Q: What does LDA give for Nb₂W₂Se₃Te₅ (P3m1, trigonal) (remark: doubtful: it includes the strain energy of another functional's geometry)?
A: The E_form is -0.43 eV/atom.

Task: estimate the PBE result for MnInSr₂O₅F (Pmmm, orthorhombic) (remark: not the ground state; doubtful: it includes the strain energy of another functional's geometry).
Answer: E_form -2.23 eV/atom

Q: What does r²SCAN give for Zr2SnO3 (P-6m2) (remark: doubtful: it includes the strain energy of another functional's geometry)?
A: The E_form is -2.27 eV/atom.

Q: What does PBEsol give for Ag₂Sb₂S₃Te₃ (Cm, monoclinic)?
A: The E_form is 0.06 eV/atom.

Task: estimate the MACE-MPA-0 (machine-learned potential) result for Nb5N6 (P63/mcm).
Answer: E_form -1.09 eV/atom

Q: What does PET-OMAD-S (machine-learned potential) give for MoGaAs (I4mm)?
A: The E_form is -0.25 eV/atom.

Task: estimate the MACE-MPA-0 (machine-learned potential) result for W6CoCu (Pm-3).
Answer: E_form 0.15 eV/atom

Task: estimate the PET-OMat-S (machine-learned potential) result for TiPtS2Se2 (C2/m) (remark: doubtful: it includes the strain energy of another functional's geometry).
Answer: E_form -0.71 eV/atom

Q: What does LAK give for Pd₃Pt₃Fe₂ (P4mm, tetragonal) (remark: doubtful: it includes the strain energy of another functional's geometry)?
A: The E_form is -0.17 eV/atom.

Q: What does r²SCAN give for Sc3GaGe (Pm-3m)?
A: The E_form is -0.25 eV/atom.

Task: estimate the PBE result for PdCoSi₂ (Pmc2₁, orthorhombic).
Answer: E_form -0.48 eV/atom

Task: estimate the PBE+D3(BJ) result for Au₃AgS₂ (C2/m, monoclinic) (remark: doubtful: it includes the strain energy of another functional's geometry).
Answer: E_form 0.15 eV/atom

Q: What does WC give for ZrCs₂Br₃I₃ (R3m, rhombohedral) (remark: doubtful: it includes the strain energy of another functional's geometry)?
A: The E_form is -1.64 eV/atom.

Task: estimate the PBEsol result for NaY3S3TeSe (P-6).
Answer: E_form -1.33 eV/atom

Q: What does PBE give for HfSrBaGeO₆ (F4̄3m, cubic) (remark: doubtful: it includes the strain energy of another functional's geometry)?
A: The E_form is -2.73 eV/atom.

Task: estimate the optB88-vdW result for CrVPt2Cd2 (Cm) (remark: doubtful: it includes the strain energy of another functional's geometry).
Answer: E_form 0.11 eV/atom